Calculated properties

v2-sregTM gives ordered Mg0.75Hg0.25S0.75Se0.25 [Amm2, #38] a harmonic mean of the directional hole effective masses of 0.524 m_e. rVV10 predicts that C4H5NO4S [P-1, #2] (biaxial ε_∥ = -1%, (100) plane) has a harmonic mean of the directional hole effective masses of 4.454 m_e, an energy difference ΔE with respect to the unstrained lattice of 0.073 meV/atom and a mean biaxial stress (tension positive) of -0.131 GPa. r²SCAN predicts that Ag3AsS4 [Pmn21] (+2% biaxial strain in the (100) plane, other dimensions held) has a harmonic mean of the directional hole effective masses of 0.951 m_e, an energy difference ΔE with respect to the unstrained lattice of 6.434 meV/atom and a mean biaxial stress (tension positive) of 2.278 GPa. rVV10 gives C6H14P4O4Te2 [P-1] (-1.2% biaxial strain in the (001) plane) a harmonic mean of the directional hole effective masses of 1.804 m_e, an energy difference ΔE with respect to the unstrained lattice of 0.240 meV/atom and a mean biaxial stress (tension positive) of -0.229 GPa.